Lead substituting for antimony (Pb(Sb)) in Na2SbScTe4 (P2/m, #10) (1 of 4 replaced) was studied in DFT-LDA (remark: doubtful: it includes the strain energy of another functional's geometry), where its energy of substitution equals 0.02 eV.
Indium substituting for gold (In(Au)) in AuBaSn3 (I4mm, #107) (1 of 5 replaced) was studied in r2SCAN meta-GGA (remark: doubtful), where its energy of substitution equals 0.99 eV.
Within r2SCAN meta-GGA, nickel substituting for platinum (Ni(Pt)) (site 3 of 3) in CaGa3Pt4Sr2 (C222, #21) (1 of 12 replaced) is found to have an energy of substitution of 2.01 eV.
Within r2SCAN meta-GGA, silicon substituting for bismuth (Si(Bi)) in BiCu2O4 (C2/c, #15) (1 of 4 replaced) is found to have an energy of substitution of -2.23 eV.
Within BEEF-vdW, gold substituting for rhodium (Au(Rh)) in Mg2RhSn (P63/mmc, #194) (1 of 8 replaced) (remark: doubtful: it includes the strain energy of another functional's geometry) is found to have an energy of substitution of 0.46 eV.
Yttrium substituting for zirconium (Y(Zr)) in Ga3ZnZr2 (R-3m, #166) (1 of 8 replaced) was studied in PET-MAD-S 1.6 (machine-learned potential), where its energy of substitution equals 0.09 eV.
C substituting for B in Y2Ru2BSi2 (C2/m) (1 in 4) was studied in HSE06 hybrid DFT (remark: doubtful: it includes the strain energy of another functional's geometry), where its energy of substitution equals 0.35 eV.
Al substituting for Si (5-fold site) in LaFeSi2 (Cmcm) (1 in 16) was studied in DFT (PBEsol), where its energy of substitution equals 1.33 eV.
Ir substituting for Co in CoSi4 (P3121) (1 in 6) was studied in DFT (PBEsol), where its energy of substitution equals -0.27 eV.
Within DFT-LDA, nickel substituting for vanadium (Ni(V)) in NV (I41md, #109) (1 of 18 replaced) (remark: doubtful: it includes the strain energy of another functional's geometry) is found to have an energy of substitution of 4.34 eV.
Within r2SCAN+D3(BJ), magnesium substituting for strontium (Mg(Sr)) (4-fold site) in HfO3Sr (Cmcm, #63) (1 of 8 replaced) is found to have an energy of substitution of 2.25 eV.
Within MACE-MPA-0 (machine-learned potential), B substituting for C in TiTaCN (R3m) (1 in 7) is found to have an energy of substitution of 0.32 eV.
Within r2SCAN+SOC, Ir substituting for Nb (6-fold site) in Nb3Si2 (P4/mbm) (1 in 18) is found to have an energy of substitution of 1.32 eV.
Iodine substituting for selenium (I(Se)) (3-fold site) in rhombohedral Bi2Se3 (1 of 21 replaced) was studied in r2SCAN+D3(BJ) (remark: doubtful), where its energy of substitution equals 0.23 eV.
Within HSE06 hybrid DFT, silver substituting for iridium (Ag(Ir)) in Al4IrSi2Y (P4/mmm, #123) (1 of 4 replaced) (remark: doubtful: it includes the strain energy of another functional's geometry) is found to have an energy of substitution of 3.94 eV.
Chlorine substituting for selenium (Cl(Se)) in Hg4SeTe3 (Pmn21, #31) (1 of 4 replaced) was studied in DFT (PBEsol) (remark: doubtful), where its energy of substitution equals -0.13 eV.
Within r2SCAN+SOC, gallium substituting for boron (Ga(B)) in BRh6Sn4 (P63/mmc, #194) (1 of 4 replaced) (remark: doubtful: it includes the strain energy of another functional's geometry) is found to have an energy of substitution of 1.82 eV.
Gallium substituting for silicon (Ga(Si)) (site 1 of 2) in C6Nb3Si2W (P3m1, #156) (1 of 6 replaced) was studied in PET-MAD-S 1.6 (machine-learned potential), where its energy of substitution equals 0.56 eV.
Indium substituting for hafnium (In(Hf)) (8-fold site) in GeHf3O8 (I-42m, #121) (1 of 12 replaced) was studied in DFT (PBEsol) (remark: doubtful), where its energy of substitution equals 8.11 eV.
Within MACE-MPA-0 (machine-learned potential), zinc substituting for copper (Zn(Cu)) (6-fold site) in Cu7LaO12 (Im-3, #204) (1 of 14 replaced) is found to have an energy of substitution of -1.11 eV.
Lead substituting for indium (Pb(In)) (site 2 of 2) in AlGaIn4N6 (R3, #146) (1 of 8 replaced) was studied in MS-B86bl (remark: doubtful: it includes the strain energy of another functional's geometry), where its energy of substitution equals 1.77 eV.
Cadmium substituting for silver (Cd(Ag)) (next to 4 Ag and 8 Al) in Ag3Al5 (P-4m2, #115) (1 of 12 replaced) was studied in AM05 (remark: doubtful: it includes the strain energy of another functional's geometry), where its energy of substitution equals 0.45 eV.
Cd substituting for Mg in Mg2Y3Al (P-3m1) (1 in 12) was studied in r2SCAN+D3(BJ)-ATM, where its energy of substitution equals -0.57 eV.
Chlorine substituting for sulfur (Cl(S)) (site 4 of 4) in GaIn3S4Te2 (Cm, #8) (1 of 12 replaced) was studied in DFT (PBEsol), where its energy of substitution equals -0.14 eV.
Within HSE06 hybrid DFT, W substituting for Si in Ta2Si (I4/mcm) (1 in 8) is found to have an energy of substitution of 3.45 eV.
Li substituting for Zn (5-fold site) in Ca2Pt4Zn3Sn (P-4m2) (1 in 12) was studied in r2SCAN meta-GGA, where its energy of substitution equals 0.42 eV.
Rhenium substituting for lead (Re(Pb)) in rutile O2Pb (1 of 8 replaced) was studied in rSCAN (remark: doubtful: it includes the strain energy of another functional's geometry), where its energy of substitution equals -2.75 eV.
Within r2SCAN meta-GGA, gold substituting for ruthenium (Au(Ru)) in Ba2Ga6IrRu (Fm-3m, #225) (1 of 4 replaced) (remark: doubtful) is found to have an energy of substitution of 0.47 eV.
Sulfur substituting for iodine (S(I)) in BrFILa (R3m, #160) (1 of 7 replaced) was studied in HSE06+D3(BJ), where its energy of substitution equals 2.50 eV.
Phosphorus substituting for selenium (P(Se)) (site 1 of 2) in Ag2Ga2Se3Te (C2, #5) (1 of 12 replaced) was studied in r2SCAN+D3(BJ), where its energy of substitution equals 1.43 eV.
Tantalum substituting for scandium (Ta(Sc)) in B2GeRh5Sc2 (P4/mbm, #127) (1 of 8 replaced) was studied in r2SCAN+SOC (remark: doubtful: it includes the strain energy of another functional's geometry), where its energy of substitution equals 1.94 eV.
Within PET-MAD-S 1.6 (machine-learned potential), Se substituting for C in CV2 (P-3m1) (1 in 9) is found to have an energy of substitution of 3.45 eV.